Calculated properties

Crystal	Space group	Case	Functional	Remark	Result
PtTe4	C2/m	-	r²SCAN+rVV10	-	calculated energy band gap 0.00 eV
Sc3SiB4	Pmmm, No. 47	-	r2SCAN	-	mean atomic volume 11.7 A^3/atom
tantalum gold nitride (Ta12Au6N5)	C2/m, No. 12	no spin	r2SCAN	-	density ρ 16.62 g/cm3; atomisation energy per atom 6.70 eV/atom; N(EF) 0.433 per eV per atom
LiSn4Se8	C2/m	-	r2SCAN	-	K0 28 GPa
NiAs-type barium oxide (10-12)	P63/mmc, No. 194	-	r2SCAN	-	surface energy σ 0.65 J/m²
Li2ZnSiSe2S2	Pmn21, No. 31	-	HISS	-	calculated Eg (HISS) 4.12 eV; calculated Eg^dir − Eg (HISS) 0.10 eV
Ta-Ga-Al compound TaGaAl2	I-4m2, No. 119	(001) surface plane	r2SCAN	-	surface energy σ 1.98 J/m²
rubidium barium hafnium nitride (RbBa7Hf8N16)	Amm2, No. 38	-	r2SCAN	-	E_f -1.48 eV/atom
LiTl11Pa4F32	Cm	(010) surface	r2SCAN	-	surface energy σ 0.33 J/m²
Ag7BiC32N24	Cm, No. 8	-	r²SCAN+D4	-	density ρ 2.87 g/cm3; E_compound − E_competing phases 539 meV atom⁻¹
lutetium pyrogermanate	P21, No. 4	-	r2SCAN	-	shear modulus μ 88 GPa; Young's modulus 223 GPa
lithium chromium vanadium oxide (LiCrV4O12)	C2/c, No. 15	-	r²SCAN+U	the magnetic order is undecided	maximum atomic magnetic moment μ_max 2.36 μ_B; magnetic polarization J 0.18 T; magnetic energy difference ΔE = E_other − EFM (lowest-energy other order) 0.0 meV per magnetic atom
ordered inverse spinel Mg2VO4	P4122, No. 91	-	r2SCAN	-	mean atomic volume 10.5 A^3/atom
tin niobium oxide (Sn2Nb2O7)	C2/m, No. 12	-	r2SCAN	-	separation between the self-trapped electron level and the bottom of the conduction band 0.96 eV; self-trapping energy of the electron polaron 0.34 eV; self-trapping energy of a metal- or metalloid-centered electron polaron 0.34 eV
yttrium copper gallium oxide (Y7Cu16GaO32)	P2, No. 3	-	HSE06	-	calculated energy band gap 2.06 eV
Cs-Ir-Ga compound CsIr4Ga4	P4/mmm, No. 123	-	PBEsol	-	mean atomic volume 19.3 A^3/atom